Calculated properties

BN (F-43m), C on N's site next to a vacancy of B, charge 0, spin 1, about C3v symmetry, nucleus: B with 4 N at 1.53 to 1.58 Å, 1.53 Å from the atom with the most spin, mean of 6 alike
functional: DFT-HSE06
remark: in a test radical the isotropic part was over 25% off the all-electron value
a_iso(¹¹B): -7.72 MHz
dipolar hyperfine coupling T of ¹¹B (A∥ = a_iso + 2T): 1.45 MHz